* Tl2S (space group P-3m1, trigonal): PBEsol (remark: doubtful: it relaxed to a cell whose proportions differ from the given one's by over 8%) C44 15.76 GPa, ν_VRH 0.295, aggregate compressional wave velocity VP 1.976 km s⁻¹, transverse acoustic velocity vT in polycrystalline form 1.066 km s⁻¹, Debye characteristic temperature from elastic data 115.1 K